{"compound": "SrC2", "space_group": "C2/m", "method": "DFT-PBEsol", "hole conductivity effective mass (directional harmonic mean) [mₑ]": 2.838}
{"compound": "ZrGeO₄ (zirconium germanate)", "space_group": "P4/nbm", "method": "DFT-HSE06", "theoretical band-gap energy [eV]": 5.39}
{"compound": "Sr₅Ge₃", "space_group": "I4/mcm", "system": "Ge-site Si (SiGe) (8-fold site), 1 in every 12 substituted", "method": "DFT-HSE06", "remark": "doubtful: it includes the strain energy of another functional's geometry", "energy of substitution [eV]": 0.57}
{"compound": "Sc₃As₂", "space_group": "Pnma", "system": "(010) slab, 5.8 Å thick", "method": "r²SCAN+D3(BJ)", "mean density of states in a window of roughly ±0.2 eV centred on E_F [states/eV per atom]": 1.062}